We ran DFT (r2SCAN) on Al2HgLi8 in R-3m and found that its nearest neighbours (Al–Al) is 2.64 Å, its nearest neighbours (Li–Li) is 2.65 Å and its nearest neighbours (Li–Hg) is 2.75 Å.
We ran DFT (r2SCAN) on Sc5Mg4Hf in P4/mmm and found that its nearest neighbours (Sc–Hf) is 3.15 Å and its nearest neighbours (Sc–Mg) is 3.18 Å.
We ran DFT (r2SCAN) on MgPbTeO6 in P-31c and found that its nearest neighbours (Te–O) is 1.93 Å, its nearest neighbours (Mg–O) is 2.05 Å and its nearest neighbours (Pb–O) is 2.20 Å.
We ran r2SCAN+rVV10 on NpCs2Br8 in C2/m and found that its nearest neighbours (Br–Br) is 2.40 Å, its nearest neighbours (Np–Br) is 2.76 Å and its nearest neighbours (Cs–Br) is 3.48 Å.
We ran r2SCAN+rVV10 on Co(NH3)6(SeCN)Cl2 in C2/m and found that its nearest neighbours (N–H) is 1.02 Å, its nearest neighbours (C–N) is 1.17 Å, its nearest neighbours (C–Se) is 1.80 Å, its nearest neighbours (Co–N) is 1.94 Å and its nearest neighbours (H–Cl) is 2.19 Å.
When Sr2LiAtO6 in C2/m is calculated with DFT (r2SCAN), the nearest neighbours (At–O) is 1.98 Å, the nearest neighbours (Li–O) is 2.13 Å and the nearest neighbours (Sr–O) is 2.53 Å.
When DyZnTl in P63/mmc is calculated with DFT (r2SCAN), the nearest neighbours (Zn–Tl) is 2.67 Å and the nearest neighbours (Dy–Zn) is 3.24 Å.
When C11H13NO3 in P-1 is calculated with r2SCAN+rVV10, the nearest neighbours (H–N) is 1.02 Å, the nearest neighbours (C–H) is 1.08 Å, the nearest neighbours (C–O) is 1.22 Å and the nearest neighbours (C–C) is 1.38 Å.
We ran DFT (r2SCAN) on Pb3MnLa5 in Pbcm and found that its nearest neighbours (La–Mn) is 3.11 Å, its nearest neighbours (La–Pb) is 3.28 Å and its nearest neighbours (La–La) is 3.48 Å.
When Ga2Co in I4/mmm is calculated with DFT (r2SCAN), the nearest neighbours (Co–Ga) is 2.38 Å.
We ran DFT (r2SCAN) on Al4PtNi15 in P4/mmm and found that its nearest neighbours (Ni–Al) is 2.48 Å, its nearest neighbours (Ni–Ni) is 2.49 Å and its nearest neighbours (Ni–Pt) is 2.51 Å.
We ran r2SCAN+rVV10 on C10H8Cl2N2O3S2Sb2 in P-1 and found that its nearest neighbours (H–Cl) is 2.56 Å.
When Sn3Y8Te4S in R-3m is calculated with r2SCAN+rVV10, the nearest neighbours (Y–S) is 2.94 Å, the nearest neighbours (Y–Sn) is 2.99 Å and the nearest neighbours (Y–Te) is 3.11 Å.
When RhTi3Ge2 in Immm is calculated with DFT (r2SCAN), the nearest neighbours (Rh–Ge) is 2.60 Å, the nearest neighbours (Ti–Ge) is 2.60 Å and the nearest neighbours (Ti–Rh) is 2.62 Å.
When Yb2BiO6As in Cmc21 is calculated with DFT (r2SCAN), the nearest neighbours (As–O) is 1.70 Å, the nearest neighbours (Bi–O) is 2.23 Å and the nearest neighbours (Yb–O) is 2.29 Å.
When Ca2Ni6As5 in I4/mmm is calculated with DFT (r2SCAN), the nearest neighbours (Ni–As) is 2.33 Å and the nearest neighbours (Ca–As) is 3.12 Å.